Computed values

formula	space group	case	method	electron conductivity effective mass [m_e]
Th3P4-type Ti3N4	I-43d	carriers: electrons	a thermal average over PBEsol's bands (fitted to HSE06's)	0.45
stibnite-type BiSbSe3	-	carriers: electrons	a thermal average over PBEsol's bands (fitted to HSE06's, with spin-orbit coupling)	0.55